DFT results

Crystal	Symmetry	Theory	Remark	Net magnetic moment [μB/atom]
Ni4Cu4GaAl7	P4mm	r2SCAN meta-GGA	-	0.0
Hf3TlB5	P-6m2	r2SCAN meta-GGA	-	0.0
In5Al3(BO3)8	R-3	r2SCAN meta-GGA	-	0.0
Sn2Nb2O7	I-42d	r2SCAN meta-GGA	-	0.0
Gd2HfO5	Pnma	r2SCAN meta-GGA	the magnetic order is undecided	0.0
YB	Cmcm	r2SCAN meta-GGA	-	0.0
W2Si	I4/mcm	r2SCAN meta-GGA	-	0.0
SrSn3(PO4)4	P21	DFT (PBEsol)	-	0.0
InGaS3	P31c	r2SCAN+rVV10	-	0.0
Ca24PtSn3O32	Pm-3m	r2SCANh	-	0.0
HfCoGe	Pnma	r2SCAN meta-GGA	-	0.3
Cu2InGaS4	I-42m	r2SCAN meta-GGA	-	0.0